r2SCAN gives BaPtZn [P-6m2] an energy of formation of -0.73 eV per atom. PBEsol gives TiRh<sub>2</sub>Zn [Fm-3m] an energy of formation of -0.78 eV per atom. rSCAN predicts that HfTiMoAg [P4mm] (remark: doubtful: it includes the strain energy of another functional's geometry) has an energy of formation of -0.10 eV per atom. WC predicts that Ca<sub>3</sub>Zn<sub>2</sub>Ga [P4/mmm] has an energy of formation of -0.29 eV per atom. SevenNet-l3i5 (machine-learned potential) predicts that Rb<sub>2</sub>NaLiSe<sub>2</sub> [P-4m2] has an energy of formation of -1.13 eV per atom. WC gives Na<sub>2</sub>CdSnS<sub>4</sub> [I-4] (remark: doubtful: it includes the strain energy of another functional's geometry) an energy of formation of -0.79 eV per atom. rVV10 predicts that ZrTiMo<sub>2</sub>S<sub>8</sub> [Cm] has an energy of formation of -1.09 eV per atom. vdW-DF2 gives Zn<sub>6</sub>S<sub>3</sub>Se<sub>2</sub>Te [R3m] (remark: doubtful: it includes the strain energy of another functional's geometry) an energy of formation of -0.76 eV per atom. r2SCAN gives AuSnAs [P3m1] an energy of formation of -0.01 eV per atom. LDA predicts that Sc<sub>3</sub>ZrSn<sub>2</sub> [P-4m2] (remark: doubtful: it includes the strain energy of another functional's geometry) has an energy of formation of -0.60 eV per atom. r2SCAN gives La<sub>2</sub>Ag<sub>3</sub>Al [Cm] an energy of formation of -0.36 eV per atom. HSE06 predicts that Sb<sub>3</sub>GaP<sub>4</sub> [P3m1] has an energy of formation of 0.07 eV per atom.